{"formula": "Co₂NiCu", "sg": "No. 160", "xc": "hybrid DFT (HSE06)", "mean density of states in a window of roughly ±0.2 eV centred on E_F [states/eV per atom]": 0.388, "spin polarisation near the Fermi level [%]": -46.57, "largest local spin magnetic moment μ_spin [μ_B]": 2.089}
{"formula": "Cs2ZnS2", "sg": "Ibam", "case": "Rb substituting for Cs, 1 in 12", "xc": "r²SCAN+D4", "computed largest gap near E_F [eV]": 3.223, "computed energy gap between occupied and unoccupied states [eV]": 3.223}
{"formula": "rock-salt ThC(001)", "sg": "No. 225", "case": "13.2 Å film", "xc": "rMS-RPBEl", "WF [eV]": 2.60}
{"formula": "Ta4Nb2Mo", "sg": "Cmmm", "xc": "r²SCAN+SOC", "computed band-gap energy [eV]": 0.00}